Computed values

Calculations on triclinic LiCrVO4F (P-1) with r²SCAN+U yield a maximum atomic magnetic moment μ_max of 2.39 μ_B, a saturation magnetization of 0.00 T and an energy of the lowest non-ferromagnetic order relative to the ferromagnetic state of -1 meV per magnetic atom.
Calculations on cubic ScMnNi4 (F-43m) with r2SCAN meta-GGA yield a maximum atomic magnetic moment μ_max of 4.04 μ_B, a saturation magnetization of 0.86 T and an abs(P(EF)) of 71 %.